Computed values

PET-OMat-S (machine-learned potential) gives Ge$_{4}$Si$_{5}$Sn [Imm2] a cell volume per atom of 23.1 Å^3/atom. r2SCAN+rVV10 gives Mo$_{4}$SeTe$_{7}$ [P3m1] (-3.6% equibiaxial strain in (0001)) a cell volume per atom of 23.8 Å^3/atom. PET-OMAD-S (machine-learned potential) gives Hf4TeS [Pmma] a cell volume per atom of 20.9 Å^3/atom. r2SCAN gives ZrTi2S [Cmcm] a cell volume per atom of 16.4 Å^3/atom. PET-OMat-S (machine-learned potential) predicts that Co$_{3}$PdTe$_{8}$ [C2/m] (-0.8% uniaxial deformation along [010]) has a cell volume per atom of 23.8 Å^3/atom. HSE06 gives Cu$_{6}$MnMo [P-6m2] (remark: not the ground state) a cell volume per atom of 13.1 Å^3/atom. MACE-MPA-0 (machine-learned potential) gives Hg$_{2}$Pb$_{2}$Te$_{5}$Zn [I-4m2] a cell volume per atom of 40.2 Å^3/atom. PBEsol gives Al$_{2}$Cu$_{4}$InS$_{4}$ScSe$_{4}$ [C2] (+2% equibiaxial strain in (100)) a cell volume per atom of 21.2 Å^3/atom.